Simulation summary

formula	space group	theory	remark	energy with respect to the hexagonal diamond structure [meV atom⁻¹]
Si	Ia-3	TPSS	doubtful: it includes the strain energy of another functional's geometry	127.8